Simulation summary

Q: What does r²SCAN+U+rVV10 give for triclinic KMgCo2Cl8 (potassium magnesium cobalt chloride) (P-1)?
A: The effective hole mass along a direction 18 degrees from the crystallographic b axis is 3.0 m_e, the effective mass of holes at an angle of 8° to [01−1] is 11 m_e and the m* of holes at 8° from the normal to (100) is 16 m_e.

Task: estimate the r²SCAN+rVV10 result for KBiHgS3 (P21/m).
Answer: hole effective mass along the b axis 0.46 m_e, m* of holes at 12° from the normal to (100) 8.6 m_e and m* of holes at 12° from the c-axis 28 m_e

Task: estimate the r²SCAN+rVV10 result for orthorhombic KEuI3 (potassium europium iodide) (Cmcm).
Answer: mh* along a 22 m_e and hole mass parallel to the c-axis 26 m_e

Q: What does r²SCAN give for rhombohedral Sr4PbO6 (strontium lead oxide) (R-3c)?
A: The hole effective mass in the ab plane is 5.5 m_e and the hole mass parallel to the c-axis is 5.0 m_e.

Task: estimate the r²SCAN result for rhombohedral MgGa2TiO6 (magnesium gallium titanium oxide) (R3).
Answer: hole effective mass in the ab plane 3.1 m_e and hole mass parallel to the c-axis 6.9 m_e

Q: What does r²SCAN+rVV10 give for GaTeSe2 (P1)?
A: The mh* along a is 0.50 m_e, the effective hole mass along a direction 4 degrees from the crystallographic b axis is 2.3 m_e and the hole effective mass mh* at 4° from the (001) normal is 7.1 m_e.

Task: estimate the r²SCAN result for monoclinic Li5GeP3 (P21/c).
Answer: hole effective mass along the b axis 0.39 m_e, m* of holes at 6° from the normal to (100) 1.2 m_e and m* of holes at 6° from the c-axis 1.9 m_e

Task: estimate the r²SCAN+rVV10 result for monoclinic Na3CeU2Se6 (sodium cerium uranium selenide) (C2/m).
Answer: mh* along a 2.0 m_e, hole effective mass along the b axis 2.1 m_e and mh* (⊥ ab plane) 37 m_e

Q: What does r²SCAN give for monoclinic Na3Y2US6 (sodium yttrium uranium sulfide) (C2/m)?
A: The hole effective mass along the b axis is 11 m_e and the mh* along a is 13 m_e.

Task: estimate the r²SCAN+rVV10 result for rhombohedral AcHAt2 (R3m).
Answer: hole effective mass in the ab plane 1.2 m_e and hole mass parallel to the c-axis 3.8 m_e

Task: estimate the r²SCAN result for SrHfGe2O7 (C2).
Answer: effective mass of holes at an angle of 5° to [10−1] 1.4 m_e, effective mass of holes at an angle of 18° to [101] 4.8 m_e and hole effective mass along the b axis 10 m_e

Task: estimate the r²SCAN result for monoclinic Ag2CrO5 (silver chromium oxide) (C2/c).
Answer: m* of holes at 8° from the c-axis 0.51 m_e, hole effective mass along the b axis 2.8 m_e and m* of holes at 8° from the normal to (100) 4.8 m_e